DFT results

Q: What does r2SCAN+rVV10//rev-vdW-DF2 give for P2 adsorbed on Ni-terminated δ-Ni2Si(100) (axes b < a < c) (remark: the same calculation in rev-vdW-DF2 missed its lab check)?
A: The ΔE_form (ref. PH3(g) and H2(g)) is -2.21 eV.

Q: What does r2SCAN+rVV10//rev-vdW-DF2 give for AlH(CH3) adsorbed on Al-terminated θ-CuAl2(001) precovered with 15.7 Al per nm² (surface cell area 1.46 nm²) (remark: the same calculation in rev-vdW-DF2 missed its lab check on clean surfaces)?
A: The formation energy with respect to solid Al and gas-phase CH4 is 0.10 eV and the coverage-induced change in adsorption energy from the clean surface (positive if weaker) is 0.06 eV.

Q: What does HSE give for C-site Si near the boundary between SiO2 and polar-face 4H-SiC (6.4 Å into the 4H-SiC from interface 1, the Si face, (0001), of 4H-SiC against SiO2, at a site bonded to 4 Si, Fermi level at the VBM of 4H-SiC, against Si and graphite) (remark: one site in one model; not checked against measurements)?
A: The formation energy of the +2 charge state is 4.01 eV, the formation energy of the +1 charge state is 3.75 eV and the formation energy of the 0 charge state is 4.05 eV.

Q: What does RPBE//rev-vdW-DF2 give for CCHCHCO* on Ru(0001) (remark: the same calculation in rev-vdW-DF2 missed its lab check)?
A: The formation energy (gas-phase references: CH4, H2O, H2) is 5.32 eV.

Task: estimate the rev-vdW-DF2 result for the Ir(CH3)F5 adsorbate on the Al/Ir-terminated IrAl(110) facet (remark: this method missed its lab check).
Answer: E_form using solid Ir and CH4, HF and H2 gases as references 2.03 eV

Q: What does rev-vdW-DF2 give for CH2CH(C)O* on Rh(211) (remark: this method missed its lab check)?
A: The formation energy (gas-phase references: CH4, H2O, H2) is 3.03 eV.

Task: estimate the r2SCAN+rVV10//rev-vdW-DF2 result for Ti(N(CH3)2)3Cp adsorbed on N/Ti-terminated TiN(100) (remark: the same calculation in rev-vdW-DF2 missed its lab check).
Answer: formation energy E_f with respect to Ti(N(CH3)2)3Cp(g) -1.13 eV and E_form using solid Ti and CH4, NH3 and H2 gases as references 9.53 eV

Task: estimate the rev-vdW-DF2 result for the CH3CCHCCH adsorbate on the Ni/Si-terminated NiSi(111) facet (remark: this method missed its lab check).
Answer: ΔE_form (ref. CH4(g) and H2(g)) 4.40 eV

Q: What does HSE06 (relaxed in HSE06) give for O_i in a-Ga2O3 (site relaxing to a peroxide at q = 0, d(O–Ga) = 1.95, 2.01 Å on the first O and 2.02, 2.13 Å on the second, EF = E_CBM, μ_O = ½E(O2)) (remark: a learned potential made the glass; not checked against measurements, and a related check on crystals missed; one site in one model)?
A: The energy required to form the defect in charge state 0 is 1.28 eV, the energy required to form the defect in charge state -1 is 0.30 eV and the energy required to form the defect in charge state -2 is -1.73 eV.

Task: estimate the RPBE//rev-vdW-DF2 result for CH3CCCCH2 adsorbed on Mo(110) (remark: the same calculation in rev-vdW-DF2 missed its lab check).
Answer: ΔE_form (ref. CH4(g) and H2(g)) 5.19 eV

Q: What does HSE give for substitutional F at the O site in a-InGaZnO with In:Ga:Zn = 5:1:3 (fourfold-coordinated O site, originally 1.92 Å from Ga, 2.14 Å from Zn, 2.26 and 2.28 Å from two In, Fermi level at the bottom of the conduction band, ½F2 and ½O2 as references) (remark: a learned potential made the glass; not checked against measurements; one site in one model)?
A: The energy required to form the defect in charge state +1 is -0.71 eV and the energy required to form the defect in charge state -1 is 0.79 eV.

Q: What does HSE give for interstitial H near the interfaces of Hf0.5Zr0.5O2 on an interfacial SiO2 layer on Si(001) (1.6 Å into the amorphous SiO2 from interface 1, the upper (001) face of Si against SiO2, bonded to 1 Si at charge +1, bonded to 1 Si at charge -1, Fermi level at the VBM of Si, against H2 molecules) (remark: one site in one model; not converged with the cell's size; its depth differs with its charge; not checked against measurements)?
A: The formation energy of the -1 charge state is 1.79 eV.

Task: estimate the RPBE//rev-vdW-DF2 result for CHCHC* on Si-terminated TiSi(210) (cell axes b < c < a) (remark: the same calculation in rev-vdW-DF2 missed its lab check).
Answer: ΔE_form (ref. CH4(g) and H2(g)) 4.47 eV

Task: estimate the r²SCAN result for single hydrogen atom at an oxygen vacancy site in amorphous In-Ga-Zn oxide, cation ratio In:Ga:Zn = 2:1:3 (site-averaged, Fermi level at the conduction band minimum (n-type limit), ½O2 and ½H2 references) (remark: a learned potential made the glass; not checked against measurements).
Answer: energy required to form the defect in charge state +1 2.88 eV

Q: What does RPBE//rev-vdW-DF2 give for AlH2(N(CH3)3) adsorbed on Al/Co-terminated CoAl(110) (remark: the same calculation in rev-vdW-DF2 missed its lab check)?
A: The E_form using solid Al and CH4, NH3 and H2 gases as references is 1.39 eV.

Q: What does optB88-vdW//rev-vdW-DF2 give for Mo((CH3)3CNH2)N adsorbed on Mo/N-terminated β-Mo2N(001) (remark: the same calculation in rev-vdW-DF2 missed its lab check)?
A: The E_form using solid Mo and CH4, NH3 and H2 gases as references is 1.88 eV.